isolated slab with 8 metal-atom layers built from bulk non-polar Pbcn Hf<sub>0.5</sub>Zr<sub>0.5</sub>O<sub>2</sub> in the (101) orientation, Miller indices referred to a 4.9 × 5.7 × 5.2 Å cell, alternating Hf and Zr planes, clean surface by r2SCAN+rVV10 (remark: not checked against measurements; it may have no barrier to the lower form; only metastable) -> specific surface energy (mean of both faces) 1.8 J m-2, relative energy ΔE referenced to monoclinic P21/c bulk 706.0 meV per cation, energy relative to the most stable structure found for this film 9 meV per cation, magnitude of the vacuum-level step across the film 0.92 eV
OH-covered a-SiO<sub>2</sub> with 4.1 OH nm⁻², reaction O-H* + O-ZrCl3* → (O)2ZrCl2* + HCl (later ligand exchange; following O-H* + ZrCl4 → O-ZrCl3* + HCl; the grafted Zr is bonded to one O and one OH of the surface), surface supercell of 1.45 nm² by transition-state theory on r2SCAN+rVV10 (remark: this method missed its lab check on barriers; a higher saddle may lie on the way; one patch of a glass that a learned potential made; the products lie above the transition state; the saddle may be that of another motion) -> log10[k(100 °C)/s⁻¹] 6.9, log10[k(200 °C)/s⁻¹] 8.1, log10[k(300 °C)/s⁻¹] 8.9, log10[k(400 °C)/s⁻¹] 9.5
(10-14) surface of CoCl<sub>2</sub>, reaction Co(NH3)2* + 2 Cl* → Co vacancy + CoCl2(NH3)2(g) at a top Co atom (originally bonded to 5 Cl), cell area 1.49 nm² by RPBE//r2SCAN+rVV10 (remark: not checked against measurements; another spin state is close in energy) -> etch product desorption energy 0.22 eV
Si (Fd-3m) with Ge on 1.56% of the Si sites (7.7×10²⁰ cm⁻³), periodic array of neutral dopants, at the undoped r2SCAN lattice by r2SCAN (remark: not checked against measurements) -> computed change in E<sub>g</sub> due only to the lattice strain from the dopants 0.003 eV
polar orthorhombic (Pca21) HfO<sub>2</sub> with Si on 3.12% of the cation sites and Sn on 3.12% of the cation sites, stress-free, Hf<sub>30</sub>SiSnO<sub>64</sub> SQS supercell, one configuration by r2SCAN+rVV10 -> ρ 10.248 g/cm^3, effective infrared-active mode frequency 297 cm^-1
heavily Te-doped GaN (P6₃mc) at a doping level of 6.1×10²⁰ cm⁻³ (1.39% of N replaced), neutral dopants in a periodic supercell, undoped r2SCAN lattice parameters, without SOC by TASK on r2SCAN geometries (remark: not checked against measurements) -> shift of the lowest VBM sublevel (doped − undoped) -0.165 eV, spectral weight (SW) of the lowest of the levels split from the top of the valence band 12 %, doping-induced shift of the second-lowest VBM-derived level 0.065 eV, spectral weight carried by the second-lowest component of the split valence band maximum 81 %
conversion of the ring species cyclo[C(CH<sub>2</sub>CH<sub>3</sub>)CH<sub>2</sub>CH<sub>2</sub>CH<sub>2</sub>CHCH]* to cyclo[C(CH<sub>2</sub>CH<sub>3</sub>)CH<sub>2</sub>CH<sub>2</sub>CHCHCH]* with release of H* onto Mo(321) by rev-vdW-DF2 (remark: not checked against measurements) -> ΔE<sub>rxn</sub> (species adsorbed separately) -0.46 eV
Pt_3/GaAs(110) (clean surface), lowest-energy structure found, surface reactions included by rev-vdW-DF2 (remark: the same calculation in r2SCAN+rVV10 missed its lab check; it reacts with the surface, and a lower structure may well be missing; the program warned about an electronic state) -> average binding energy per atom of the supported cluster, free-atom reference (positive = bound) 5.63 eV
ceria (CeO<sub>2</sub>) (space group Fm-3m, No. 225), Sb atom occupying a Ce lattice site by HSE06 (remark: this charge state isn't settled) -> d<sub>NN</sub>(Sb–O) at q = +1 1.95 Å, magnitude of the Sb displacement from its lattice site for defect charge +1 0.19 Å, d<sub>NN</sub>(Sb–O) at q = -1 2.07 Å, magnitude of the Sb displacement from its lattice site for defect charge -1 0.26 Å
CoSi (space group P2<sub>1</sub>3, No. 198), Zn atom occupying a Si lattice site by r2SCAN + defect scattering theory (remark: not checked against measurements; only the initial slope, as a whole at.% may add far less; may not be converged with the cell's size) -> residual resistivity increase per at.% of defects, dilute limit 213 μΩ cm per at.%
gaseous MoF4(NH2), name: amidotetrafluoromolybdenum by B2GP-PLYP-D3(BJ)//ωB97X-D3(BJ) (remark: not checked against measurements) -> vertical ionization energy 9.55 eV, adiabatic ionization potential 9.33 eV, electron affinity (vertical) 1.79 eV, electron affinity (adiabatic) 2.45 eV, E(neutral) − E(anion) at the anion's equilibrium geometry 2.97 eV
bare copper(111), reaction BuCN → C5H8N* + H* (by C-H scission; BuCN = pentanenitrile), supercell area of 0.88 nm² by r2SCAN+rVV10 -> d<sub>TS</sub>(C–H) of the bond cleaved in the reaction 1.85 Å, TS imaginary frequency (lower bound) 696 cm^-1, zero-point correction to the activation energy measured from the separated reactants -0.25 eV
glassy InGaZnO<sub>4</sub>, Zn atom (neighbours O at 1.94, 1.96, 1.97 and 2.13 Å; nearest metal Zn at 2.87 Å; 2.11 Å from the defect) at an O vacancy (charge +2; the missing O was bonded to 1 In and 3 Zn; nearest metals Zn at 2.0 Å, Zn at 2.1 Å, In at 2.3 Å, Zn at 2.6 Å and In at 3.2 Å) by r2SCAN ΔSCF (remark: not checked against measurements; a learned potential made the glass; without the cell's charged background, about 0.2 eV higher per unit of positive charge) -> Zn 2p binding energy relative to the average for zinc in the defect-free film 0.23 eV
AlN(0001), with NH2 on three in four of the top Al atoms and NH3 on the rest, reaction BuPO3H2 → PC4H10O3* + H* (BuPO3H2 = butylphosphonic acid), 1.00 nm² cell by HSE06-D3(BJ)//r2SCAN+rVV10 (remark: not checked against measurements; the polar slab has an unscreened field) -> reaction energy to the adsorbed products, relative to the separated reactants -1.59 eV
RhCp adsorbed on Rh(111) by RPBE//rev-vdW-DF2 (remark: the same calculation in rev-vdW-DF2 missed its lab check) -> formation energy relative to Rh(s), CH<sub>4</sub>(g) and H<sub>2</sub>(g) 6.22 eV
HfAl (space group Cmcm, No. 63), missing Al atom by PBEsol + dilute-defect thermodynamics (remark: the same calculation in r2SCAN missed its lab check on diffusion in compounds) -> effective formation energy at 300 °C in the stoichiometric crystal 2.23 eV, apparent defect formation energy at 300 °C, 0.2 at.% excess Al 2.81 eV, apparent defect formation energy at 300 °C, 0.2 at.% excess Hf 1.64 eV
vacant O site near the interface of amorphous Al<sub>2</sub>O<sub>3</sub> on bixbyite-phase In<sub>2</sub>O<sub>3</sub>(001), 4.7 Å into the bixbyite In2O3 from interface 1, total charge 0, reaction: the O vacancy + H2 → 2 H on its cations by r2SCAN+rVV10 (remark: one path at one site in one model; an end point may not be fully relaxed; not checked against measurements) -> reverse reaction barrier 1.32 eV
unsupported (110) nanosheet comprising 6 cationic layers of t-HfO<sub>2</sub> (P42/nmc), Miller indices referred to a 3.6 × 3.6 × 5.2 Å cell, 1×2 surface cell, clean surfaces, symmetry-constrained by r2SCAN on r2SCAN+rVV10 geometries (remark: not checked against measurements; keeps its phase only while its symmetry is held) -> specific surface energy (mean of both faces) 1.9 J m-2, relative energy ΔE referenced to monoclinic P21/c bulk 668.3 meV per cation, magnitude of the vacuum-level step across the film 0.00 eV
a Si dangling bond (backed by two Si and one O) near the interface of HfO2/SiO2 on Si(001) (model 2), 0.6 Å into the Si from interface 4, the lower (001) face of Si against SiO2 by HSE06 (remark: one site in one model) -> total spin magnetic moment (q = 0) 1 Bohr magnetons, d(Si–O), shortest bond of the Si atom, q = 0 1.645 Å, IAO charge of the Si atom, charge state 0 0.54 e, Hirshfeld spin on the main spin-bearing atom, Si, q = 0 0.59 Bohr magnetons
pristine NiSi(010) in the Pnma setting with b as the smallest lattice parameter, Cl atom (in ClSi; bonded to Si) of reacted SiCl2 (split into ClSi (on Ni and Si) and Cl (on Si)), coverage = 0.89/nm2 by r2SCAN ΔSCF on r2SCAN+rVV10 geometries (remark: its lab check passed, but had no case like this; the thin slab distorts; the surface is metastable, as it has a lower form; other products may be lower) -> binding energy of the Cl 2p3/2 photoemission line (zero at the Fermi level, calibrated using one measured line) 198.52 eV
N on O's site in amorphous In-Zn oxide (In:Zn = 1:2), at an O site originally bonded to Zn at 1.93 Å, Zn at 2.07 Å, Zn at 2.07 Å, Zn at 2.15 Å, Zn at 2.16 Å by r2SCAN (remark: a learned potential made the glass; not checked against measurements, and a related check on crystals missed; one site in one model) -> (+1/−1) CTL above the VBM 0.39 eV
Si-I, Ga at a substitutional site complexed with an interstitial Fe atom, charge +1, spin 2, about Cs symmetry, nucleus: Si with 4 Si at 2.36 to 2.40 Å and 1 Fe at 2.89 Å, 2.89 Å from the atom with the most spin, mean of 2 alike by r2SCAN on HSE06 geometries -> N↑ − N↓ in the atom's Voronoi cell 0.000 electrons
SiHCl<sub>2</sub> adsorbed on the W(110) surface by rev-vdW-DF2 (remark: this method missed its lab check; some starts fell apart, so it may be short-lived) -> ΔE<sub>f</sub> (vs. HCl(g), SiH<sub>4</sub>(g), H<sub>2</sub>(g)) -3.83 eV
cyclo[C(C(CH<sub>2</sub>)(CH<sub>3</sub>))CHCHC(CH<sub>3</sub>)CHCH]* on Ru(10-11) by rev-vdW-DF2 -> shortest C–Ru bond length between adsorbate and surface 2.13 Å, longest intra-adsorbate C-C bond length 1.51 Å